{"compound": "CsLiZrF6", "space_group": "#149", "system": "-3% biaxial strain in the (0001) plane", "method": "DFT-HSE06", "perpendicular strain ε⊥ along the (0001) normal [%]": 2.368}
{"compound": "C8H6Te2", "space_group": "P21/c", "method": "PBEsol+D3(BJ)", "remark": "doubtful", "hole effective mass (harmonic mean over directions) [m_e]": 1.322}
{"compound": "K2TeCl4I2", "space_group": "#139", "method": "LAK", "average electron effective mass [m_e]": 0.44}
{"compound": "Mg2ScNi9", "space_group": "#166", "method": "DFT-r2SCAN", "remark": "doubtful: it includes the strain energy of another functional's geometry", "ΔEf [eV/atom]": -0.23}
{"compound": "TiSiC2", "space_group": "P-4m2", "method": "DFT-HSE06", "lowest optical phonon frequency at Γ (imaginary shown as negative) [cm-1]": 277.3}
{"compound": "NaCl-type YSe", "system": "-1.6% uniaxial strain along [001]", "method": "M06-SX", "density of states within about 0.2 eV of the Fermi energy [states/eV per atom]": 0.390, "mean Fermi speed [10⁵ m/s]": 10.79, "strain-induced change in total energy [meV atom⁻¹]": 4.219, "σ (uniaxial, tension positive) [GPa]": -3.544}
{"compound": "Pb2CdSnS4", "space_group": "R-3m", "method": "GW (G0W0 from r2SCAN)", "calculated Eg^dir [eV]": 0.772}
{"compound": "TiNbRh6Ga4", "space_group": "#65", "method": "HISS+SOC", "density of states within about 0.4 eV of the Fermi energy [states/eV per atom]": 0.275}